- WRe2OsN in P63mc: r2SCAN meta-GGA magnetic moment 0.00 μB per atom
- hcp cobalt metal in P6$_{3}$/mmc: r2SCAN meta-GGA magnetic moment 1.75 μB per atom; vs experiment: saturation moment per atom = 1.7 μB (hcp)